Task: estimate the HSE result for Cd on Hf's site in monoclinic HfO2 in P21/c (charge -1, spin 1/2, about C1 symmetry, nucleus: Hf with 7 O at 1.98 to 2.31 Å, 4.69 Å from the atom with the most spin) (remark: this charge is never the stable one; the isotropic part lacks core polarization).
Answer: ¹⁷⁷Hf isotropic hyperfine parameter a_iso 8.30 MHz and dipolar ¹⁷⁷Hf hyperfine coupling constant T (A∥ = a_iso + 2T) 1.18 MHz